First-principles data

Crystal	Space group	Case	Method	Remark	Result	measured
Fe<sub>25</sub>Ir<sub>2</sub>	#139	middle pair	r2SCAN	doubtful: it includes the strain energy of another functional's geometry	interaction energy of the pair (negative for attraction) 11.11 eV	-
ordered CdS<sub>0.75</sub>Te<sub>0.25</sub>(11-20) surface	#160	4.2 Å thin film	PBEsol	-	ionization potential 5.8 eV	-
cubic barium tin oxide	#221	platinum on the tin site (Pt<sub>Sn</sub>), 1/7 substitution	HSE06	-	calculated widest gap near the Fermi level 2.612 eV; calculated gap between filled and empty levels 2.612 eV	undoped BaSnO3 (perovskite, Pm-3m): band gap 3.1 eV
CsRbNaYCl<sub>6</sub>	#216	-	PBEsol	-	volume 30 Å³/atom	-
In<sub>2</sub>Ga<sub>2</sub>BAs<sub>5</sub>	#119	-	PET-MAD-S 1.6+D3(BJ) (machine-learned potential)	-	formation energy -0.2 eV/atom	-
Heusler Co<sub>2</sub>MnGa	#225	magnesium on the manganese site (Mg<sub>Mn</sub>), 1/8 substitution	r2SCAN	-	density of states within about 0.4 eV of the Fermi level 0.840 states/eV per atom; spin polarisation near the Fermi level 0.26 %; net spin moment of the cell 32.07 μB; largest spin moment on one atom 3.076 μB	-
ordered MgS<sub>0.25</sub>Te<sub>0.75</sub>	#31	antimony on the magnesium site (Sb<sub>Mg</sub>) (site 3 of 3), 1/16 substitution	r2SCAN	doubtful	calculated widest gap near the Fermi level 0.952 eV	-
RbEuS<sub>2</sub>O<sub>8</sub>	#15	neutral sulfur-site vacancy (V<sub>S</sub>), supercell size: 48 atoms	r2SCAN	-	calculated widest gap near the Fermi level 3.009 eV; calculated gap between filled and empty levels 0.000 eV	-
Pd<sub>8</sub>SbP<sub>2</sub>	#12	-	PBEsol	-	bulk modulus 181 GPa	-
RbSr<sub>2</sub>BiO<sub>5</sub>	#71	fluorine on the oxygen site (F<sub>O</sub>) (6-fold site), 1/20 substitution	WC	-	calculated widest gap near the Fermi level 0.919 eV; calculated gap between filled and empty levels 0.000 eV	-
BiPO4	Cmcm	(100) surface, 10.5 Å film	HSEsol	-	ionization potential 8.3 eV	-
Ba<sub>2</sub>Ca<sub>3</sub>Ag<sub>2</sub>(110) surface	#12	4.2 Å thin film	MS0	-	work function 2.4 eV	-